Calculated properties

crystal, space group, system, functional, remark, result
VFeNiRu, Pmmm, -, r2SCAN + spin-orbit coupling, -, orbital magnetic moment of iron with spins along the b axis 0.059 μB; orbital magnetic moment of ruthenium with spins along the b axis 0.026 μB; orbital moment per Fe atom (M ∥ a) 0.055 μB
VFeNiRh, Pmmm, -, r2SCAN + spin-orbit coupling, -, orbital moment per Fe atom (M ∥ a) 0.053 μB; orbital moment per Rh atom (M ∥ a) 0.025 μB; orbital magnetic moment of iron with spins along the b axis 0.053 μB
AgBiW2O8, I-4, -, r2SCAN, -, r.m.s. amplitude of thermal vibration of O along the c-axis at T = 298 K 0.112 Å; 298 K rms displacement ⟨u_⊥c²⟩^(1/2) of oxygen atoms 0.113 Å
Ge3N4, I-43d, 300 K, r2SCAN, -, median group speed of heat-conducting phonon modes 3.9 km/s
HgNi5Br12, C2/m, -, r2SCAN+U+rVV10, -, electric field gradient V_zz at Hg 2.66 ×10²¹ V/m²; electric field gradient asymmetry η at the mercury nucleus 0.00; magnitude of e²qQ/h at the Hg site 24.9 MHz; maximum mercury nuclear quadrupole resonance (NQR) frequency 12.5 MHz
BaO-terminated cubic perovskite-structured BaTiO3 (001) with an Ir (111) overlayer, -, -, r2SCAN+rVV10, -, interfacial distance 3.34 Å
Sc2NiPt, Amm2, -, r2SCAN, -, electric field gradient V_zz at Pt -22.5 ×10²¹ V/m²; electric field gradient asymmetry η at the platinum nucleus 0.35
Mo6RuGa, Pm-3, -, r2SCAN, -, energy of the lowest-lying plasmon 18.28 eV
YSc2Pt2In3, Amm2, -, r2SCAN, -, electric field gradient V_zz at Pt 26.5 ×10²¹ V/m²; electric field gradient asymmetry η at the platinum nucleus 0.12
rhombohedral LaAlO3, R-3c, Hf–N defect pair (Hf_Al–N_O), HSE06, -, (+2/0) defect level above the top of the valence band 1.39 eV; (+2/0) defect level below the bottom of the conduction band 4.07 eV
Cu2CdGeSe2S2, Fmm2, -, HSE06 + spin-orbit coupling, -, Seebeck coefficient α at 600 K without doping -668 μV K⁻¹; Seebeck coefficient α at 900 K without doping -433 μV K⁻¹
Sr6Pt2Ag, P-31m, -, r2SCAN, -, electric field gradient V_zz at Pt 0.66 ×10²¹ V/m²; electric field gradient asymmetry η at the platinum nucleus 0.00
LiSr8, I4/mmm, -, r2SCAN, -, DOS at E_F 0.74 per eV per atom; bare Sommerfeld coefficient 15.66 mJ/(mol K²)
AgRu2(P2O7)2, P-1, 300 K, r2SCAN, -, phonon frequency below which 50% of the heat is carried 134 1/cm
Hf4AuGaC2, P-6m2, recoil-free γ-ray resonance absorption by gold-197, r2SCAN, -, quadrupolar splitting for Au -4.35 mm/s; electric field gradient V_zz at Au -41.0 ×10²¹ V/m²; electric field gradient asymmetry η at the gold nucleus 0.00
Y2RuAuC, P4/mmm, recoil-free γ-ray resonance absorption by gold-197, r2SCAN, -, quadrupolar splitting for Au 0.28 mm/s; electric field gradient V_zz at Au 2.66 ×10²¹ V/m²; electric field gradient asymmetry η at the gold nucleus 0.00
Ti2PtGa, P4/mmm, -, r2SCAN, -, electric field gradient V_zz at Pt -9.04 ×10²¹ V/m²; electric field gradient asymmetry η at the platinum nucleus 0.00
Tb3WO6(BO3), P63, "interstitial W, in the growth that favours it most", r2SCAN with HSE06 band edges, further charges may be stable, "E_f(q = 0, E_F = E_VBM) 6.34 eV"
CaGe2, P-3m1, conduction electrons, r2SCAN + spin-orbit coupling, "The undoped crystal's own electrons and holes change the coefficient by 10 μV/K or more up to 10²¹ per cm³ at 300 K, up to 10²¹ at 600 K and up to 10²¹ at 900 K, and the second set's often at heavier doping and lower temperature too. Those values hang on the overlap, and on giving electrons and holes the same relaxation time. r2SCAN can close a real gap. HSE06 gives these bands no gap", maximum S²σ/τ at 300 K 7.1 ×10¹⁰ W/(m K² s); maximum S²σ/τ at 600 K 26 ×10¹⁰ W/(m K² s); maximum S²σ/τ at 900 K 48 ×10¹⁰ W/(m K² s)
Ca3IrZn, P2_1/c, -, r2SCAN, -, electric field gradient V_zz at Ir -15.6 ×10²¹ V/m²; electric field gradient asymmetry η at the iridium nucleus 0.57; magnitude of e²qQ/h at the Ir site 309 MHz; maximum iridium nuclear quadrupole resonance (NQR) frequency 162 MHz
Ba4AuSn, C2/c, recoil-free γ-ray resonance absorption by tin-119, r2SCAN, -, quadrupolar splitting for Sn -0.63 mm/s; electric field gradient V_zz at Sn 7.59 ×10²¹ V/m²; electric field gradient asymmetry η at the tin nucleus 0.22
"InGaAs2 (001) [zincblende (100)] on a ZnGeAs2 (100) substrate, lattice match 3", -, -, HSE06, not checked against measurements, valence band step from ZnGeAs2 to InGaAs2 -0.01 eV
Bi2TeSe2, R3m, -, r2SCAN + spin-orbit coupling, "The undoped crystal's own electrons and holes change the coefficient by 10 μV/K or more up to 10¹⁸ per cm³ at 300 K, up to 10¹⁹ at 600 K and up to 10²⁰ at 900 K, and the second set's often at heavier doping and lower temperature too. Those values, of which some even have their sign reversed, hang on the gap, and on giving electrons and holes the same relaxation time. r2SCAN usually makes a gap too narrow. HSE06 gives these bands a gap of 0.05 eV", Seebeck coefficient α at 600 K without doping -6 μV K⁻¹; Seebeck coefficient α at 900 K without doping -6 μV K⁻¹
MnFe, Imma, -, r2SCAN + spin-orbit coupling, -, orbital moment per Mn atom (M ∥ a) 0.007 μB; orbital moment per Fe atom (M ∥ a) 0.045 μB; orbital magnetic moment of manganese with spins along the b axis 0.004 μB; orbital magnetic moment of iron with spins along the b axis 0.045 μB
AgZnPO4, P21/c, "O vacancy, site 4e at 0.35 0.67 0.12, in the growth that favours it most", r2SCAN with HSE06 band edges, further charges may be stable, "E_f(q = +2, E_F = E_VBM) 0.13 eV"
Fe5Pd6Au, Immm, -, r2SCAN + spin-orbit coupling, -, orbital magnetic moment of gold with spins along the b axis 0.038 μB
HfZrCoCu, Amm2, -, r2SCAN, -, energy width of the spin-wave spectrum 239 meV; max. magnon speed 52 km/s
CaLaAu2, Amm2, -, r2SCAN, -, electric field gradient asymmetry η at the lanthanum nucleus 0.57
Nb2AuC, R-3m, -, r2SCAN, -, electric field gradient V_zz at Au -30.0 ×10²¹ V/m²; electric field gradient asymmetry η at the gold nucleus 0.00
ordered inverse spinel Mg2TiO4, -, "Ti antisite on the Mg site (Ti_Mg), Wyckoff site 4a, (x, y, z) = (0, 0.25, 0), atomic chemical potentials minimizing the defect formation energy", r2SCAN with HSE06 band edges, -, "E_f(q = 0, E_F = E_VBM) 0.09 eV"
KBiO2, C2/c, -, r2SCAN, -, "RMS atomic displacement (K, a axis, 298 K) 0.126 Å; rms displacement u_rms of K along [010] at T = 298 K 0.140 Å; r.m.s. amplitude of thermal vibration of K along the c-axis at T = 298 K 0.114 Å; RMS atomic displacement (Bi, a axis, 298 K) 0.106 Å; rms displacement u_rms of Bi along [010] at T = 298 K 0.118 Å; r.m.s. amplitude of thermal vibration of Bi along the c-axis at T = 298 K 0.110 Å"
double perovskite Sr2SmSbO6, -, W on the Sb site (W_Sb), r2SCAN with HSE06 band edges, further charges may be stable; 4f levels left out, (+1/0) defect level above the top of the valence band 4.28 eV; (+1/0) defect level below the bottom of the conduction band 1.35 eV; (0/-1) defect level below the bottom of the conduction band 0.81 eV